When tin substituting for silicon (Sn$_{Si}$) (3-fold site) in Yb$_{3}$Si$_{5}$ (P31m) (sublattice concentration 1/15) is calculated with optB86b-vdW, the density of states within about 0.4 eV of the Fermi level is 0.395 states/eV per atom. We ran r2SCAN on the (11-20) surface of LaIrZn (P-6m2) (10.8 Å film) and found that its surface energy is 1.18 J/m².